DFT results

gas-phase dissociative ionization e⁻ + Ru(CO)3(tBu-dad) → Ru(CO)3 + tBu-dad⁺ + 2 e⁻, tBu-dad: 1,4-di-tert-butyl-1,4-diazabutadiene; ωB97M-V//ωB97X-D3(BJ) (remark: not checked against measurements); thermochemical threshold at 0 K: 10.78 eV
gas-phase dissociative electron attachment e⁻ + MeNO2 → NO2 + CH3⁻, parent molecule: nitromethane; ωB97M-V//ωB97X-D3(BJ) (remark: not checked against measurements); thermochemical threshold at 0 K: 2.53 eV
gas-phase dissociative electron attachment e⁻ + SiMe3(OEt) → SiMe2(OEt)⁻ + CH3; ωB97M-V//ωB97X-D3(BJ) (remark: not checked against measurements); thermochemical threshold at 0 K: 3.02 eV
gas-phase dissociative ionization e⁻ + InMe(NMe2)2 → InMe(NMe2) + NMe2⁺ + 2 e⁻; B2GP-PLYP-D3(BJ)//ωB97X-D3(BJ) (remark: not checked against measurements; a ground state's spin is unsure; the ion is taken intact, though it has a lower isomer); thermochemical threshold at 0 K: 11.30 eV
gas-phase DI channel e⁻ + SOCl → 2e⁻ + SCl⁺ + O; B2GP-PLYP-D3(BJ)//ωB97X-D3(BJ) (remark: not checked against measurements); thermochemical threshold at 0 K: 14.21 eV
gas-phase electron-impact dissociative ionization InCl3(PH3) + e⁻ → PH3⁺ + InCl3 + 2e⁻; r2SCAN-D4//ωB97X-D3(BJ) (remark: not checked against measurements); thermochemical threshold at 0 K: 10.40 eV
gas-phase dissociative ionization e⁻ + PCl2(SMe) → PCl(SMe)⁺ + Cl + 2 e⁻; CCSD(T)//ωB97X-D3(BJ) (remark: not checked against measurements); thermochemical threshold at 0 K: 10.75 eV
electron-attachment-induced cleavage of vapor-phase GaHF2 into neutral GaF2 and the atomic hydrogen anion; CCSD(T)//ωB97X-D3(BJ) (remark: not checked against measurements); thermochemical threshold at 0 K: 2.74 eV